Calculated properties

alpha-quartz SiO2, at 1.5 GPa by PBE (remark: doubtful) => hole mass (harmonic mean over directions) 3.309 m_e
YTlO3 in R32, no. 155 by AM05 => hole mass (harmonic mean over directions) 1.952 m_e
ordered Sc0.8Ga0.2N in I4/m, no. 87 by PBEsol => hole mass (harmonic mean over directions) 0.391 m_e
SnSi2Ge3 in Cc, no. 9, (001) plane strained biaxially by -0.75% by r2SCAN+rVV10 => hole mass (harmonic mean over directions) 0.127 m_e